Calculated properties

PBE+D3(BJ) predicts that a sheet of Zr3TaTe8 (zirconium tantalum telluride) (space group P2/m) (thickness 1 layer) has a cleavage energy of 0.6 J/m². PET-OMAD-S+D3(BJ) (machine-learned potential) gives a sheet of GaInSSe (space group R3m) (3 monolayers) a cleavage energy of 0.5 J/m². PBE+D3(BJ) gives a sheet of 1T-HfS2 (space group P-3m1) (2 monolayers) a cleavage energy of 0.4 J/m². SevenNet-0+D3(BJ) (machine-learned potential) gives a sheet of 3R-MoS2 (space group R3m) (1 layer) a cleavage energy of 0.5 J/m².